Calculated properties

TeS [P1], -3% biaxial strain in (001), no Poisson relaxation; r2SCAN (remark: doubtful: it relaxed to a cell whose proportions differ from the given one's by over 8%); static dielectric constant 15
Cd4Al3GaAs4O4 [P1]; r2SCAN (remark: doubtful); static dielectric constant 13
Rb2NaTcO4 [I-4]; PBEsol (remark: doubtful); static dielectric constant 9
InCdGaF6 [P312], +1.2% biaxial strain in the (0001) plane; r2SCAN; static dielectric constant 12
LuSbO4 [P2_1/c]; PBEsol; static dielectric constant 17
BaPbWO6 [P312], at 2 GPa; PBEsol; static dielectric constant 25
indium orthophosphate (InPO4) [I4_1/amd]; PBEsol; static dielectric constant 10
GaNbO4 [C2/m]; r2SCAN; static dielectric constant 15